{"formula": "Sc₃Ag", "sg": "Imma, No. 74", "xc": "r2SCAN", "density of electronic states at εF [per eV per atom]": 0.35}
{"formula": "germanous oxide (GeO)", "sg": "I4/m, No. 87", "xc": "r2SCAN+rVV10", "remark": "elastically unstable", "11 component of the elastic stiffness tensor in Voigt notation [GPa]": 19.9, "12 component of the elastic stiffness tensor in Voigt notation [GPa]": 16.2, "13 component of the elastic stiffness tensor in Voigt notation [GPa]": 3.5, "33 component of the elastic stiffness tensor in Voigt notation [GPa]": 135, "44 component of the elastic stiffness tensor in Voigt notation [GPa]": -4.2, "66 component of the elastic stiffness tensor in Voigt notation [GPa]": 17.6}